First-principles data

[Boltzmann equation in r2SCAN+U] rhombohedral LaCuO3 (remark: without scattering by spins): ratio of κph along the most conductive direction to that along the least conductive (300 K, Boltzmann equation, r²SCAN+U) = 1.33, minimum over directions of the lattice thermal conductivity κl at room temperature from Boltzmann transport using r2SCAN with a Hubbard U correction = 2.82 W/mK, r2SCAN+U direction-averaged lattice thermal conductivity κL at room temperature = 3.13 W/mK
[Boltzmann equation in r2SCAN+U] Mg2VO3 [P-3m1] (remark: without scattering by spins): ratio of κph along the most conductive direction to that along the least conductive (300 K, Boltzmann equation, r²SCAN+U) = 1.36, minimum over directions of the lattice thermal conductivity κl at room temperature from Boltzmann transport using r2SCAN with a Hubbard U correction = 24.96 W/mK, directionally averaged κL at room temperature (BTE, r2SCAN+U) = 31.02 W/mK, average lattice thermal conductivity at room temperature for a grain size of 20 nm (r2SCAN+U) = 12.2 W/mK